BaCu2Ag (R-3m) by r²SCAN -> states at the Fermi level 0.41 per eV per atom
RhTeS2 (R-3m) by r²SCAN -> reflectance (450 nm) 46 %, reflectance (550 nm) 44 %, reflectance (633 nm) 52 %, reflectance (650 nm) 52 %
Ba4InI2Br (P2/m) by r2SCAN+rVV10 -> states at the Fermi level per eV per atom of its element (Ba 5d) 0.51, states at the Fermi level per eV per atom of its element (In 5s) 0.003, states at the Fermi level per eV per atom of its element (In 5p) 0.60, states at the Fermi level per eV per atom of its element (I 5p) 0.024, states at the Fermi level per eV per atom of its element (Br 4p) 0.016
C20H13BrClN3O (P-1) by r2SCAN+rVV10 -> energy above hull 318 meV/atom, cohesive energy 5.25 eV/atom, density 1.71 g/cm³
NaGdCr2O8 (I-4m2) by r²SCAN -> energy of formation -2.38 eV per atom
barium bisulfide (Ba(SH)2) (P-3m1) by r2SCAN+rVV10 -> quadrupole coupling size (H) 0.157 MHz, highest NQR line (H) 0.118 MHz, field gradient Vzz (S) 16.8 ×10²¹ V/m², field gradient's asymmetry (S) 0.00, quadrupole coupling size (S) 28.2 MHz, highest NQR line (S) 14.1 MHz
La2PdAu (P21/m) by r²SCAN -> electrons per atom (filled shells, La 5d) 2.1, band centre from the Fermi level (filled shells, La 5d) -2.11 eV, electrons per atom (filled shells, La 4f) 0.2, band centre from the Fermi level (filled shells, La 4f) -2.17 eV, electrons per atom (filled shells, Pd 4d) 9.2, band centre from the Fermi level (filled shells, Pd 4d) -3.20 eV
MgMnVS4 (Imm2) by r²SCAN -> electrons per atom (filled shells, Mn 3d) 5.2, band centre from the Fermi level (filled shells, Mn 3d) -3.71 eV, electrons per atom (filled shells, V 3d) 3.6, band centre from the Fermi level (filled shells, V 3d) -2.01 eV, electrons per atom (filled shells, S 3p) 4.9, band centre from the Fermi level (filled shells, S 3p) -3.46 eV